Computed values

When SnZn5CaLi5 (Cm, no. 8) is calculated with GGA-PBEsol (remark: doubtful: the cell and its end members may not have kept one structure), the energy of mixing from Ca6Zn5Sn and Li6Zn5Sn in the Immm structure is 39.02 meV/atom.